Simulation summary

DFT (LDA) run on monoclinic SnGe10Si (#6), +1.5% shear strain between [001] and [010] finished: theoretical Eg = 0.00 eV